Computed values

We ran DFT-r2SCAN on interstitial Cr in Dy2O3 [Ia-3] (remark: a lower state may be missing; 4f moments left out) and found that its Cr local moment for q = +4 (PAW sphere) is 1.71 μB, its Cr local moment for q = +3 (PAW sphere) is 2.55 μB, its Cr local moment for q = +2 (PAW sphere) is 3.21 μB and its Cr local moment for q = +1 (PAW sphere) is 0.84 μB.